Simulation summary

With DFT-HSE06, we obtain for CrCl3 in C2/m a calculated monolayer energy gap of 4.09 eV.
With DFT-HSE06, we obtain for Ta4Co3Se12 in P-1, triclinic a calculated monolayer energy gap of 0.52 eV.
With DFT-HSE06, we obtain for PtZnCl6 in C2, monoclinic a calculated monolayer energy gap of 3.67 eV.
Calculations on PaHS2 in R3m, rhombohedral with DFT-HSE06 yield a calculated monolayer energy gap of 2.61 eV.
With DFT-HSE06, we obtain for NpSnBr6 in C2/m a calculated monolayer energy gap of 1.92 eV.
With DFT-HSE06, we obtain for YPSe4 in P-1, triclinic a calculated monolayer energy gap of 2.39 eV.
With r2SCAN+rVV10, we obtain for C24H16Cd2N18 in P-1, triclinic a calculated monolayer energy gap of 1.80 eV and a calculated minimum direct band gap of the monolayer of 1.84 eV.
Calculations on EuHI in P4/nmm, tetragonal with DFT-HSE06 yield a calculated monolayer energy gap of 2.70 eV.
With DFT-HSE06, we obtain for AlS in R-3m, rhombohedral a calculated monolayer energy gap of 2.88 eV.
With DFT-HSE06, we obtain for GaSe in R3m, rhombohedral a calculated monolayer energy gap of 2.97 eV.
Calculations on C6H8O4Zn in P-1 with r2SCAN+rVV10 yield a calculated monolayer energy gap of 5.60 eV.
With r2SCAN+rVV10, we obtain for Ru2SrBaSi2 in P4mm, tetragonal a calculated monolayer energy gap of 0.00 eV.